First-principles data

At the PET-MAD-S 1.6+D3(BJ) (machine-learned potential) level, orthorhombic Cd₄HgSeTe₄ (Imm2, orthorhombic) shows a lowest zone-centre optic mode frequency (negative when imaginary) of 17.12 1/cm.
At the AM05 level, the H(O) defect in antiperovskite Ba₃SnO (site fraction 1/8) shows a theoretical electronic gap between occupied and empty levels of 0.000 eV.
According to PBEsol, a (0 0 1)-oriented orthorhombic Hf₅NbRu₆ surface (Immm, orthorhombic) (6.8-Å-thick slab) has a near-Fermi-level density of states (DOS, window half-width ≈ 0.2 eV) of 0.721 states/eV per atom.
According to r2SCAN+SOC, orthorhombic BaLaAs (Fmmm, orthorhombic) has an average volume per atom of 33.6 A^3/atom.